Calculated properties

crystal	symmetry	method	remark	result
Rb2CdZn2O4	C2/m	DFT-r2SCAN	doubtful	harmonic mean of the directional hole effective masses 1.692 m_e
Pd2Ag2Al	I4/mmm	DFT-HSE06	-	electronic DOS in a window of about ±0.2 eV centered on the Fermi energy 0.202 states/eV per atom